Compound; Symmetry; Functional; Remark; Result
Ta6RuRh; I4/mmm; r2SCAN meta-GGA; -; "field gradient Vzz (Ru) -12.6 ×10²¹ V/m²; field gradient's asymmetry (Ru) 0.00; quadrupole coupling size (Ru) 140 MHz; highest NQR line (Ru) 42.0 MHz; field gradient Vzz (Rh) -8.30 ×10²¹ V/m²; field gradient's asymmetry (Rh) 0.00"
Rb3EuF6; R-3m; r2SCAN shifted to the HSE06 gap; -; "refractive index at 589 nm (across c) 1.36; refractive index at 589 nm (along c) 1.35"
Cu2InCrO4; P-3m1; r2SCAN+U; -; mean spins with what they induce (Cr) 3 μB
Ba2CuZn3Ga4; P-4m2; r2SCAN meta-GGA; -; resistivity times mean free path along worst axis 25.7 ×10⁻¹⁶ Ω m²
Li2AgTcF8; Cmmm; r2SCAN meta-GGA; -; formation energy -2.43 eV per atom
LaMnZr2N4; Cmcm; r2SCAN meta-GGA; -; "states at the Fermi level per eV per atom of its element (La 5d) 0.14; states at the Fermi level per eV per atom of its element (La 4f) 0.095; states at the Fermi level per eV per atom of its element (Mn 3d) 0.53; states at the Fermi level per eV per atom of its element (Zr 4d) 0.44; states at the Fermi level per eV per atom of its element (N 2p) 0.069"
CuInGa; Pmmm; r2SCAN meta-GGA; -; "field gradient Vzz (Cu) -0.91 ×10²¹ V/m²; field gradient's asymmetry (Cu) 0.85; quadrupole coupling size (Cu) 4.84 MHz; highest NQR line (Cu) 2.69 MHz; field gradient Vzz (In) -3.20 ×10²¹ V/m²; field gradient's asymmetry (In) 0.42"
MgCdCr4Se8; F-43m; r2SCAN meta-GGA; -; "electron density of states mass 0.77 m_e; effective density of conduction states at 300 K 1.7e+19 per cm³; distance to the next conduction band of its spin 0.16 eV; distance to the conduction bottom of the other spin 0.34 eV; hole mass 2.9 m_e; hole density of states mass 4.8 m_e"
Sr5Ga6O14; P2_1/c; r2SCAN shifted to the HSE06 gap; -; "refractive index at 589 nm (along b) 1.78; refractive index at 589 nm (nearly perpendicular to the bc plane) 1.78; refractive index at 589 nm (at 6° from c) 1.80"
Cu12GaAl3; P4/mmm; r2SCAN meta-GGA; -; "states at the Fermi level per eV per atom of its element (Cu 3d) 0.096; states at the Fermi level per eV per atom of its element (Ga 4s) 0.071; states at the Fermi level per eV per atom of its element (Ga 4p) 0.50; states at the Fermi level per eV per atom of its element (Al 3p) 0.48"
RhCuAg; P4/nmm; r2SCAN meta-GGA; -; "interband ε2 (3 eV) 10; interband ε2 (5 eV) 4.0"
K5OsO6; C2/m; r2SCAN meta-GGA; -; "nearest neighbours (Os–O) 1.86 Å; nearest neighbours (K–O) 2.59 Å"
Ho5In3; I4/mcm; r2SCAN meta-GGA; -; "states at the Fermi level per eV per atom of its element (Ho 5d) 0.83; states at the Fermi level per eV per atom of its element (In 5s) 0.023; states at the Fermi level per eV per atom of its element (In 5p) 0.28"
YAgMgTe3; P21/m; r2SCAN+rVV10; -; "mean Bader charge (Ag) 0.01 e; mean Bader charge (Y) 1.85 e; mean Bader charge (Mg) 1.65 e; mean Bader charge (Te) -1.17 e"
Pd4AuGaP; P4/mmm; r2SCAN meta-GGA; metallic, and in good metals electrons carry most of the heat; "bulk over shear modulus 3.68; longitudinal sound speed 4.54 km/s; transverse sound speed 2.03 km/s; mean sound speed 2.29 km/s; Debye temperature 275 K; minimum lattice thermal conductivity 0.78 W/(m K)"
LaAg3Zn2; Cmcm; r2SCAN meta-GGA; -; formation energy -0.23 eV per atom